Ag (silver) in Fm-3m, freestanding [110]-oriented nanowire, 0.55 nm in diameter,, longitudinal transport at 300 K, 4 atoms per period by PBEsol + non-self-consistent spin-orbit coupling on rescaled r2SCAN geometries (remark: not checked against measurements) => ballistic conductance at E − E_F = -0.2 eV 3.00 G₀, ballistic conductance at E − E_F = -0.1 eV 3.00 G₀, ballistic conductance at E − E_F = +0.1 eV 3.00 G₀, ballistic conductance at E − E_F = +0.2 eV 3.00 G₀
MoSi2 (molybdenum disilicide) in I4/mmm, freestanding [001]-oriented nanowire, 0.63 nm in diameter,, 18 atoms per unit cell, composition Mo6Si12, T = 300 K, transport along the wire axis by PBEsol + non-self-consistent spin-orbit coupling on rescaled r2SCAN geometries (remark: not checked against measurements) => Sharvin conductance 4.29 G₀, G_ballistic/A 1.09 ×10¹⁵ S/m², bulk-normalized ballistic conductance per area 7.74, σ/σ_bulk (same constant τ) 4.79
Ta in Im-3m, free-standing 1.06 nm diameter [100] nanowire, 16 atoms per repeat, 300 K, current along the wire by PBEsol on rescaled r2SCAN geometries (remark: not checked against measurements; run without spin, though it may be magnetic) => ballistic conductance at E − E_F = -0.2 eV 9.19 G₀, ballistic conductance at E − E_F = -0.1 eV 8.84 G₀, ballistic conductance at E − E_F = +0.1 eV 15.1 G₀, ballistic conductance at E − E_F = +0.2 eV 16.3 G₀
RuAl (ruthenium aluminide) in Pm-3m, freestanding [110]-oriented nanowire, 1.52 nm in diameter,, 58 atoms per unit cell, composition Al29Ru29, T = 300 K, transport along the wire axis by RPBE on rescaled r2SCAN geometries (remark: not checked against measurements; functionals differ widely on its moments; the k-mesh may miscount a channel) => Sharvin conductance 11.9 G₀, G_ballistic/A 0.492 ×10¹⁵ S/m², bulk-normalized ballistic conductance per area 0.371, σ/σ_bulk (same constant τ) 0.160, percentage of ballistic conductance carried by majority-spin electrons 49 %